Simulation summary

Q: What does RPBE on r²SCAN+rVV10 geometries give for a ferroelectric Pca2_1 Hf0.5Zr0.5O2(111) film sandwiched between Ru(0001) electrodes under short-circuit conditions (6 cation planes thick, ordered alloy, hcp Ru strained to fit the film, abrupt single-domain model, polarization counted from cubic fluorite, with Si in place of all the outermost cations at its top interface) (remark: not checked against measurements; such voltages were far off in lab checks, mostly with the wrong sign)?
A: The built-in voltage (top electron barrier minus bottom, at zero displacement field) is 0.07 V.